OH-terminated α-cristobalite SiO₂(101) with 4.9 single Si-OH groups per nm², band of the Si-O stretch of O bonded to Hf and Si (mixed with the Hf-O stretch of O bonded to Hf and Si; one mode per cell) at the reacting site after the step Hf-O-H* + AlMe3 → Hf-O-AlMe2* + CH4 (earlier: HfCl4 binds at O-H and loses Cl as HCl, then H2O replaces the grafted group's Cl with OH, releasing HCl (three times)), lateral cell size 1.6 nm² / rev-vdW-DF2 (remark: the product may have lower forms) / mean length of the stretching bonds 1.627 Å